Simulation summary

- NBrCl (space group P1̄), biaxial ε∥ = +1.6%, (100) plane: HSE06+D3 (remark: without LO-TO splitting) top zone-centre optical mode 2547 cm⁻¹
- Mg₂YFe₂ (space group I4/mmm): PBEsol (remark: without LO-TO splitting) top zone-centre optical mode 347 cm⁻¹
- AuCuInGaTe4 (space group I-4): PBEsol (remark: without LO-TO splitting) top zone-centre optical mode 199 cm⁻¹
- Sr2TeI2 (space group P-3m1), +2% biaxial strain in the (0001) plane: rVV10 (remark: without LO-TO splitting) top zone-centre optical mode 142 cm⁻¹
- SrMg₂H₆ (space group P4/mmm): AM05+SOC (remark: without LO-TO splitting) top zone-centre optical mode 1730 cm⁻¹
- TaCr₂ (space group Fd3̄m), biaxial ε∥ = +1.5%, (111) plane: r2SCAN (remark: without LO-TO splitting) top zone-centre optical mode 405 cm⁻¹
- K₃In₂Cl₅ (space group I4/mmm), in the K₃In₂Br₅ lattice: r2SCAN (remark: without LO-TO splitting) top zone-centre optical mode 155 cm⁻¹
- Pd₂Ni₃In₃ (space group P6̄2m): PBEsol (remark: without LO-TO splitting) top zone-centre optical mode 248 cm⁻¹
- TaTi₃CN (space group Imm2): PET-OMAD-S (machine-learned potential) (remark: without LO-TO splitting) top zone-centre optical mode 731 cm⁻¹
- CaNiAgSi₂ (space group I4̄m2): r2SCAN (remark: without LO-TO splitting) top zone-centre optical mode 395 cm⁻¹
- Mn₅Co (space group P6̄2m): r2SCAN (remark: without LO-TO splitting) top zone-centre optical mode 292 cm⁻¹
- Na2Al2S3Se (space group C2): PBEsol (remark: without LO-TO splitting) top zone-centre optical mode 445 cm⁻¹